With PBE, we obtain for a neutral missing Se atom (VSe) (next to 3 Cr) in hexagonal WCrSe4 (space group P-6m2) (24-atom supercell) a net spin moment of the cell of 10 μB and a largest spin moment on one atom of 3.116 μB.